Simulation summary

Formula	Space group	Case	lab value	Method	Remark	Result
hexagonal LaHICl	No. 186	at T = 600 K	-	r2SCAN+rVV10	-	lattice thermal conductivity 2.6 W/m·K; k$_L$ (no isotope scattering) 2.6 W/m·K; κ$_{ph}$ with boundary scattering for 100 nm grains 2.0 W/m·K; lattice contribution to the thermal diffusivity 1.8 mm²/s; ρc_v 1.44 MJ/(m³ K); heat-capacity-weighted mean anharmonic linewidth relative to frequency (%) 3.6
ZnAs	Pbca	at 300 K	-	DFT-r2SCAN	-	phonon thermal conductivity in the a direction inside one 100 nm grain 1.8 W/m·K; κ$_L$ ∥ b (within one 100 nm grain) 1.9 W/m·K; c-axis lattice thermal conductivity of a single 100 nm grain 1.9 W/m·K
monoclinic Ag$_5$ScF$_8$	No. 5	mobile electrons	-	r2SCAN + spin-orbit coupling	-	S (600 K, doping 1e+18 cm⁻³) -503 μV/K; S (600 K, doping 1e+19 cm⁻³) -308 μV/K; S (600 K, doping 1e+20 cm⁻³) -131 μV/K
monoclinic SO$_3$	No. 14	valence-band holes	-	PBEsol on HSE06 bands	At their thermal speed the carriers would travel less than 0.5 nm between collisions, so transport in bands, which the calculation assumes, doesn't hold	m*$_{DOS}$ (all valleys, 300 K) 4.5 m₀; effective density of states (300 K) 24 ×10¹⁹ per cm³; modeled Seebeck coefficient at a carrier concentration of 1 × 10¹⁸ cm⁻³ and 300 K 630 μV/K; highest model-predicted power factor (PF) at 300 K 2.4 μW/(cm K²); electronic contribution to the dielectric constant 2.40; static dielectric constant 5.2
Y3AuS6	P-1	-	-	DFT-r2SCAN	-	mean phonon frequency ⟨ω⟩ for Y atoms 137 cm-1; mean phonon frequency ⟨ω⟩ for Au atoms 113 cm-1; mean phonon frequency ⟨ω⟩ for S atoms 241 cm-1
ScAlCO	R-3m	at 300 K	-	DFT-r2SCAN	-	lattice thermal conductivity 17 W/m·K; k$_L$ (no isotope scattering) 17 W/m·K; κ$_{ph}$ with boundary scattering for 100 nm grains 9.4 W/m·K; lattice contribution to the thermal diffusivity 6.7 mm²/s; ρc_v 2.54 MJ/(m³ K); heat-capacity-weighted mean anharmonic linewidth relative to frequency (%) 1.7
monoclinic PtSeS	No. 11	at T = 600 K	-	r2SCAN+rVV10	-	lattice thermal conductivity (κ$_l$) along [100] 1.4 W/m·K; b-axis lattice thermal conductivity 36 W/m·K; c-axis lattice thermal conductivity 31 W/m·K
hexagonal CaAl$_{12}$O$_{19}$	No. 186	-	CaAl12O19 (P63/mmc): static permittivity = 14.6 (298 K, at 1 MHz)	DFT-r2SCAN	-	low-frequency dielectric constant 15.4